First-principles data

r2SCAN+rVV10 run on cubic VRhGe [F-43m] finished: formation energy from the elements = -0.48 eV per atom